First-principles data

* bare Co(0001), surface Co atom (bonded to 9 Co, and to Cl and Ta of the adsorbate; 0.1 Å above the adsorbate-free surface's top heavy atom) beside the adsorbed product of the step TaCl5 → TaCl4* + Cl*, coverage 1.19 per nm²: PBEsol ΔSCF on r2SCAN+rVV10 geometries (remark: its lab check passed, but had no case like this; its calibration, in a metal, may not carry over; the product may have lower forms; about the mean of a spin-split line) Co 2p3/2 binding energy (referenced to the Fermi level, calibrated to one measured line) 778.18 eV